Computed values

Q: What does r2SCAN+rVV10 give for a surface Mo atom (bonded to O and 10 Mo, and to I of the adsorbate; 1.1 Å below the adsorbate-free surface's top heavy atom) beside intact adsorbed EtI on half-monolayer (2×1) phase of O in triply coordinated sites on Mo(110) (adsorbed at a surface density of 0.89 × 10¹⁴ per cm²)?
A: The internuclear distance of the molybdenum-oxygen bond is 2.09 Å, the length of the shortest molybdenum–molybdenum bond is 2.60 Å, the longest Mo–Mo bond length is 3.22 Å and the Mo–I bond length to the adsorbate is 2.95 Å.